β-silver gallate was studied in MVS, where its calculated widest gap near the Fermi level equals 0.885 eV and its calculated gap between filled and empty levels equals 0.885 eV. In experiments on AgGaO2 (Pna21), the band gap is 2.18 eV (β, cristobalite structure). CaV2O6 in C2/c was studied in HSE06, where its calculated widest gap near the Fermi level equals 4.827 eV and its calculated gap between filled and empty levels equals 4.827 eV. monoclinic rubidium scandium chromium oxide RbScCr<sub>2</sub>O<sub>8</sub> in C2/m was studied in DD-RSH-CAM, where its calculated widest gap near the Fermi level equals 5.828 eV and its calculated gap between filled and empty levels equals 5.828 eV. trigonal ordered Cd<sub>0.125</sub>Hg<sub>0.5</sub>Zn<sub>0.375</sub>S in P3m1 was studied in HSE06, where its calculated widest gap near the Fermi level equals 1.066 eV and its calculated gap between filled and empty levels equals 1.066 eV.